Computed values

r2SCAN gives intermetallic Sc₂RhGa₂ [C2/m] a hyperbolic bandwidth of 0.00 eV and an avg. Im ε_inter for λ from 800 to 2500 nm of 33.
r2SCAN gives intermetallic Sr₂In₃ [Fdd2] an occupation n_5s per In atom of 1.3, an occupied In 5s band center relative to the Fermi level of -5.11 eV, an occupation n_5p per In atom of 2.5 and an occupied In 5p band center relative to the Fermi level of -1.81 eV.
r2SCAN gives intermetallic LaMg₄Pt [Pmma] an elastic modulus c11 of 67.4 GPa, an elastic modulus c12 of 46.0 GPa, an elastic modulus c13 of 37.2 GPa, an elastic modulus c22 of 67.0 GPa, an elastic modulus c23 of 37.7 GPa and an elastic modulus c33 of 88.6 GPa.
r2SCAN predicts that Sc₂Mg₂PtAuZn₂ [P-4m2] has an EFG V_zz (Sc) of -0.70 ×10²¹ V/m², an EFG asymmetry parameter η at the Sc site of 0.82, an abs(C_Q) for Sc of 3.72 MHz, a highest zero-field quadrupole resonance frequency of the Sc nuclei of 0.739 MHz, an EFG V_zz (Mg) of -0.18 ×10²¹ V/m² and an EFG asymmetry parameter η at the Mg site of 0.86.
r²SCAN+rVV10 shifted to the HSE06 gap gives CdBrCl₂ [P-1] a zero-frequency electronic refractive index of 1.78, an optical dielectric constant of 3.18, a n at 589 nm of 1.82, a Δn (long-wavelength limit) of 0.171, a double refraction for 589 nm light of 0.187 and an E_onset (direct absorption, α = 1/μm) of 3.84 eV.
r2SCAN gives intermetallic In₃Sn [P4/mmm] a bulk resistivity times mean free path along the axis where the product is largest of 8.24 ×10⁻¹⁶ Ω m².
r2SCAN gives Na₂C₃O₂ [C2/c] a shear elastic modulus of 16.7 GPa, a Young's modulus E of 43.6 GPa, a Poisson's ratio of 0.31, a mass per unit volume of 2.03 g/cm³, a bulk modulus of 34.8 GPa and a universal anisotropy index (5G_V/G_R + K_V/K_R − 6) of 1.2.
r2SCAN gives Hf₂BC [Cmcm] a N(E_F) of 0.27 per eV per atom.